DFT results

transition-state theory on r²SCAN+rVV10 gives the reaction O-H* + Ru(EtCp)2 → O-Ru(EtCp)* + EtCpH (first ligand exchange) on m-HfO2(-111) surface with mixed hydroxylation, 2.3 bridging and 2.3 terminal OH per nm² (1.31 nm² cell) (remark: this method missed its lab check on barriers; the products lie above the transition state; the reference surface relaxed to a lower form) a log10 k_ads→TS (k in s⁻¹) at 100 °C of -13.3, a log10 k_ads→TS (k in s⁻¹) at 200 °C of -7.8, a log10 k_ads→TS (k in s⁻¹) at 300 °C of -4.2 and a log10 k_ads→TS (k in s⁻¹) at 400 °C of -1.7. RPBE//rev-vdW-DF2 predicts that SiOH on a tetragonal MoSi2(110) surface terminated by both Mo and Si atoms (remark: the same calculation in rev-vdW-DF2 missed its lab check) has a formation energy referenced to gas-phase H2O, SiH4 and H2 of -0.88 eV.